Simulation summary

According to a mean-field microkinetic model on optB88-vdW//rev-vdW-DF2 (worse than guessing on published processes), thermal ALD of Rh on Rh(211) using Rh(CH2CHCH2)3 and H2O (doses: 10 Pa for 2 s then 100 Pa for 10 s, with 5 s purges) (remark: this model missed its lab check; every site acts as a step edge in the model; the precursor already loosens a ligand as it lands; the model has no sink for the precursor's carbon, so any that stays limits growth; self-limited growth) has a net Rh GPC at 300 °C of 1.9 atoms/nm² and a net Rh GPC at 400 °C of 2.1 atoms/nm².